- amorphous InGaZnO4, Ga atom (bonded to 4 O and 1 H; to 4 O without the defect; 1.90 Å from the defect) at interstitial H (charge -1; as H on metal; nearest metals Zn at 1.6 Å, Ga at 1.9 Å, Zn at 2.7 Å, Zn at 3.0 Å and Zn at 3.6 Å): r²SCAN (remark: such values missed their lab check; a learned potential made the glass; usually not the lowest form at this charge) quadrupole coupling C_Q of ⁷¹Ga -23.8 MHz, field-gradient asymmetry η 0.34